Simulation summary

- a single H adatom on Mo(100): transition-state theory on r²SCAN+rVV10 (remark: this method missed its lab check on barriers; the search for paths was incomplete; the slab's magnetism may be an artefact; the prefactor is assumed, and may be tenfold off) surface-diffusion hop rate per path, second-lowest-barrier direction, 25 °C 2.1e+08 s⁻¹, surface-diffusion hop rate per path, second-lowest-barrier direction, 100 °C 2.1e+09 s⁻¹, surface-diffusion hop rate per path, second-lowest-barrier direction, 250 °C 3.1e+10 s⁻¹, surface-diffusion hop rate per path, second-lowest-barrier direction, 400 °C 1.5e+11 s⁻¹
- gold adatom on iridium (110): transition-state theory on r²SCAN+rVV10 with PBEsol's prefactor (remark: this method missed its lab check on barriers; the program warned about an electronic state; the slab's magnetism may be an artefact) surface-diffusion hop rate per path, second-lowest-barrier direction, 25 °C 8.8e-05 s⁻¹, surface-diffusion hop rate per path, second-lowest-barrier direction, 100 °C 0.18 s⁻¹, surface-diffusion hop rate per path, second-lowest-barrier direction, 250 °C 1000 s⁻¹, surface-diffusion hop rate per path, second-lowest-barrier direction, 400 °C 130000 s⁻¹
- a single Nb adatom on Ru(10-10): transition-state theory on r²SCAN+rVV10 with PBEsol's prefactor (remark: this method missed its lab check on barriers; the slab's magnetism may be an artefact) surface-diffusion hop rate per path, second-lowest-barrier direction, 25 °C 2.2e-10 s⁻¹, surface-diffusion hop rate per path, second-lowest-barrier direction, 100 °C 5.5e-06 s⁻¹, surface-diffusion hop rate per path, second-lowest-barrier direction, 250 °C 0.55 s⁻¹, surface-diffusion hop rate per path, second-lowest-barrier direction, 400 °C 330 s⁻¹